{"formula": "In0.9375Al0.0625As/GaSb on GaSb(001)", "xc": "HSE06 + SOC", "Ec(GaSb) - Ec(In0.9375Al0.0625As) [eV]": 0.800, "Ev(In0.9375Al0.0625As) - Ev(GaSb) [eV]": -0.570, "calculated band gap Eg of In0.9375Al0.0625As [eV]": 0.359, "calculated band gap Eg of GaSb [eV]": 0.589}
{"formula": "Ge substituting for Ga at the NiAl(001)/GaAs(001) interface", "case": "1.56×10¹⁴/cm²", "xc": "DFT-r2SCAN", "remark": "an idealized interface; this method failed its lab check on Si and Ge", "electron Schottky barrier height shift, doped minus undoped [eV]": -0.36}
{"formula": "InGaAs2 covered by Be0.7Hf0.3O1.3", "xc": "r2SCAN with hybrid band edges", "remark": "a learned potential made the glass; this method failed its lab check", "electron tunneling barrier [eV]": 3.339, "hole tunneling barrier [eV]": 3.252}
{"formula": "Ir(001)/β-gallia-structured Ga2O3(100) stack", "xc": "r2SCAN+rVV10", "remark": "this method failed a lab check: a work of adhesion's change between two substrates", "reversible work per unit area to separate the interface into two free surfaces [J m-2]": 1.16, "work of adhesion Wad (at most 2γ_metal) [J m-2]": 1.16, "θc [deg]": 132}